epsilon-Ag2V4O11
functional: strained cells' levels (r²SCAN, without spin-orbit coupling)
electron deformation potential: 2.2 eV

magnesium indium selenide Mg3In2Se6 (R-3m), temperature: 900, bands: hse06, carriers: electrons, doping: 19
functional: strained cells' levels (r²SCAN, without spin-orbit coupling)
electron deformation potential: 3.2 eV

ZnGaAsS (R3m)
functional: strained cells' levels (r²SCAN, without spin-orbit coupling)
electron deformation potential: 6.9 eV

MgHgCd2S4 (I-42m)
functional: strained cells' levels (r²SCAN, without spin-orbit coupling)
electron deformation potential: 3.6 eV